DFT results

Calculations on a defect pair of an aluminum dopant on a hafnium site and a fluorine dopant on an oxygen site in ordered Hf0.5Zr0.5O2 (Pc, no. 7) (polar orthorhombic phase, Hf and Zr in alternate (001) planes, charge -1, spin 1/2, on the O site with 2 Hf and 1 Zr at a mean 2.11 Å, about C1 symmetry, nucleus: Zr with 7 O at 2.04 to 2.30 Å, 3.55 Å from the atom with the most spin) with r²SCAN on HSE06 geometries (remark: not checked against measurements) yield a quadrupolar coupling constant of ⁹¹Zr of 20.5 MHz.
With PBEsol on HSE06 geometries, we obtain for a defect pair of a carbon dopant on an oxygen site and a tantalum dopant on a zirconium site in monoclinic ZrO2 (charge 0, spin 1/2, on the O site with 4 Zr at a mean 2.21 Å, about C1 symmetry, nucleus: Zr with 6 O at 2.04 to 2.31 Å and 1 C at 2.25 Å, 2.25 Å from the atom with the most spin) (remark: not checked against measurements; this charge is never the stable one) a quadrupolar coupling constant of ⁹¹Zr of -24.9 MHz.